## tetragonal MnAl intermetallic [P4/mmm], (101)-oriented surface, slab thickness = 12.8 Å
rVV10 results
remark: doubtful: it includes the strain energy of another functional's geometry
surface energy per unit area: 1.96 J/m2

## tetragonal LaIrAuGa2 intermetallic [P4/nmm], (100)-oriented surface, slab thickness = 6.4 Å
r²SCAN results
surface energy per unit area: 1.15 J/m2

## tetragonal beryllium osmium silicide (BeOsSi) [I4mm], (100)-oriented surface, slab thickness = 8.9 Å
r²SCAN results
surface energy per unit area: 3.05 J/m2

## tetragonal tantalum niobium germanide (Ta4NbGe3) [I4/mcm], (010)-oriented surface, slab thickness = 10.1 Å
HSE results
remark: doubtful: it includes the strain energy of another functional's geometry
surface energy per unit area: 2.70 J/m2